## Si substituting for Co at the coincidence interface of Si-terminated CoSi2(111) with Ti(0001), substituting on the most compressed Co site, one antisite atom per 0.86 nm², matched at 7:12 surface cells, rotated by 10.9°, Ti strained by -2.2% and -2.2%
r²SCAN results
remark: not checked against measurements; an idealized interface, with no sites tried inside the Ti; the partner has distorted; the host has moments that may be an artifact; the interface was relaxed in a higher electronic state
segregation energy from a substitutional site in bulk CoSi2 (negative if bound): 0.35 eV

## dissociative electron attachment to gas-phase VOF2 yielding O⁻ and VF2
r2SCAN-D4//ωB97X-D3(BJ) results
remark: not checked against measurements
thermochemical threshold energy at 0 K: 4.81 eV

## gas-phase reaction Bi(OH)3 → Bi(OH)2 + OH
ωB97M(2)//PBE0-D3(BJ) results
remark: not checked against measurements
bond dissociation enthalpy at 298 K: 336.3 kJ/mol

## bare AlN(10-10), band of the skeletal bend at Al bonded to four N (mixed with the rock of CH3 bonded to Al and Si; symmetric Si-C stretch of CH3 bonded to Si; the higher in wavenumber of 2 such; one mode per cell) at the reacting site after the step SiMe3(NMe2) → SiMe3* + NMe2*, 0.9 nm² cell
PBEsol results
remark: not checked against measurements; the product may have lower forms; less sure, as it couples to atoms that were held
infrared intensity (per cell, field normal to the surface): 0.0 km/mol

## gas-phase dissociative ionization e⁻ + SiH2Et → SiHEt + H⁺ + 2 e⁻
PBE0-D3(BJ)//ωB97X-D3(BJ) results
remark: not checked against measurements
thermochemical threshold energy at 0 K: 16.57 eV

## the gas-phase ion-pair formation e⁻ + RhCp(NH3) → RhCp⁻ + NH3⁺ + e⁻
PBE0-D3(BJ)//ωB97X-D3(BJ) results
remark: not checked against measurements
thermochemical threshold energy at 0 K: 10.44 eV

## a-InGaZnO4 (cooling rate 270 K/ps), O atom (bonded to 3 In and 1 Ga; 2.96 Å from the defect) at interstitial H (charge -1; as H on metal; nearest metals Zn at 1.7 Å, In at 1.8 Å, Ga at 3.0 Å, Zn at 3.0 Å and Ga at 3.5 Å)
r²SCAN results
remark: not checked against measurements; a learned potential made the glass; usually not the lowest form at this charge; without the cell's charged background, about 0.2 eV higher per unit of positive charge; with the core hole its sign may differ
initial-state O 1s binding-energy shift (relative to its element's mean in the defect-free film): 0.06 eV
initial-state O 1s binding-energy shift (relative to the same atom without the defect): -0.30 eV

## isolated Co⁰–Ni⁰ atom pair, different orbitals for different spins, lowest state found
scalar-relativistic r2SCAN results
expectation value of S² (1.2 Å apart): 3.77
expectation value of S² (1.3 Å apart): 3.77
expectation value of S² (1.4 Å apart): 3.77
expectation value of S² (1.5 Å apart): 3.77
expectation value of S² (1.6 Å apart): 3.80
expectation value of S² (1.8 Å apart): 3.80